First-principles data

Crystal  Space group  Theory  Remark  Energy of mixing from MgZn2Se2Te and MgCd2Se2Te in the Cm structure [meV/atom]
Mg$_{2}$Zn$_{3}$CdSe$_{4}$Te$_{2}$  P1, No. 1  optB88-vdW  doubtful: it includes the strain energy of another functional's geometry  0.182